formula & case & functional & remark & N-H bond distance, charge state 0 [Å] & harmonic N-H stretch frequency at charge 0 [cm⁻¹] & anharmonic N-H stretch wavenumber, charge state 0 [cm⁻¹] & harmonic N–D stretching frequency, charge state 0 [cm⁻¹] & N-D stretch frequency including anharmonicity, defect charge 0 [cm⁻¹] \\
\hline
nitrogen dangling bond with two Si neighbours and one Ga neighbour plus an added H atom, near the interface of Si$_{3}$N$_{4}$ grown on the polar faces of Al$_{0.25}$Ga$_{0.75}$N & within amorphous Si$_{3}$N$_{4}$, 1.3 Å from interface 1 (Al$_{0.25}$Ga$_{0.75}$N (0001), metal face, against Si$_{3}$N$_{4}$) & r2SCAN & one site in one model; this method missed its lab check & 1.048 & 2918 & 2577 & 2133 & 1956 \\